Hg2 Li3 O6 Sb1 (space group C2/m); r²SCAN; CBM effective mass: 0.34 m0
Sr5Bi2O2 (space group P4/mmm); r2SCAN+rVV10; CBM effective mass: 0.24 m0
ordered Cs1.5Rb0.5CdBr4 (space group P-3m1); r2SCAN+rVV10; CBM effective mass: 0.41 m0
Sr2YNi2GaO7 (space group Ima2); r2SCAN+U; CBM effective mass: 1.10 m0
O9 Sn1 V3 (space group Cc); r2SCAN+U; CBM effective mass: 1.60 m0
Np1 O10 P2 Ra2 (space group C2/m); r²SCAN; CBM effective mass: 8.20 m0
Gd1 Lu1 S3 (space group Cmcm); r²SCAN; CBM effective mass: 0.57 m0
FeAsP (space group P2/m); r²SCAN; CBM effective mass: 1.30 m0
ordered ZnSe0.5S0.5 (space group P3m1); r²SCAN; CBM effective mass: 0.18 m0
RbLiBeF4 (space group P63); r²SCAN; CBM effective mass: 0.62 m0
Heusler compound Ru2CrSi; r²SCAN; CBM effective mass: 1.30 m0
cesium hexabromobismuthate(III) (space group P42/m); r2SCAN+rVV10; CBM effective mass: 0.84 m0
Ag1 Gd1 Te2 (space group P-421m); r2SCAN+rVV10; CBM effective mass: 0.65 m0
KLaMgS3 (space group Pnma); r2SCAN+rVV10; CBM effective mass: 2.50 m0
Cs3RuO3 (space group Cmcm); r2SCAN+rVV10; CBM effective mass: 11.00 m0
F6 Ga2 Zr1 (space group C2/m); r2SCAN+rVV10; CBM effective mass: 0.78 m0
As1 Te1 (space group C2); r2SCAN+rVV10; CBM effective mass: 0.43 m0
NaCr2ThO8 (space group I-4m2); r2SCAN+U; CBM effective mass: 11.00 m0
ordered AgGe0.5Si0.5Se2 (space group Pmn21); r2SCAN+rVV10; CBM effective mass: 0.54 m0
Cr3(PO4)2 (space group P-1); r2SCAN+U; CBM effective mass: 15.00 m0
Li1 Np3 Rb2 S8 (space group P1); r2SCAN+rVV10; CBM effective mass: 3.10 m0
In1 O3 Si1 (space group P-31m); r²SCAN; CBM effective mass: 0.38 m0
F4 N1 O3 Rb1 Te1 (space group P-1); r²SCAN; CBM effective mass: 17.00 m0
C13H9ClFNO (space group Cc); r2SCAN+rVV10; CBM effective mass: 7.00 m0
Bi3 Ir1 S6 (space group P21/m); r2SCAN+rVV10; CBM effective mass: 0.69 m0
SrPtUO6 (space group P-31c); r²SCAN; CBM effective mass: 49.00 m0
Cl1 O4 Pb1 Re1 (space group Pmn21); r²SCAN; CBM effective mass: 4.60 m0
Ba2 Np1 O6 Y1 (space group C2/m); r²SCAN; CBM effective mass: 16.00 m0
ordered K2.5Na0.5S2O6Cl (space group P4/mnc); r²SCAN; CBM effective mass: 1.80 m0
Cl6 Rb1 Ti2 (space group C2/m); r2SCAN+U+rVV10; CBM effective mass: 5.30 m0
Cs3 S4 V1 (space group Pnma); r2SCAN+rVV10; CBM effective mass: 3.00 m0
Mg1 Se4 V2 (space group C2/m); r²SCAN; CBM effective mass: 2.40 m0